amorphous InGaZnO4, Ga atom (bonded to 4 O and 1 H; to 5 O without the defect; 1.82 Å from the defect) at an O vacancy holding two H (charge 0; as two H on metals; the missing O was bonded to 1 In and 2 Ga; nearest metals Ga at 2.0 Å, Ga at 2.0 Å, In at 2.4 Å, Zn at 2.9 Å and Zn at 3.0 Å)
functional: r2SCAN meta-GGA
remark: such values missed their lab check; a learned potential made the glass
quadrupole coupling C_Q of ⁷¹Ga: 15.8 MHz
field-gradient asymmetry η: 0.31